Calculated properties

| Formula | System | Functional | Remark | Bond length Cl-Mo [Å] | Height above the adsorbate-free surface's top heavy atom [Å] |
|---|---|---|---|---|---|
| pristine Pt(111) | Cl atom (in Cl3MoO; bonded to Mo) of the adsorbed product of the step MoOCl4 → MoOCl3* + Cl*, adsorbed at an areal density of 0.94/nm² | r2SCAN+rVV10 | the program warned about the relaxation's electronic state; the product may have lower forms | 2.29 | 4.2 |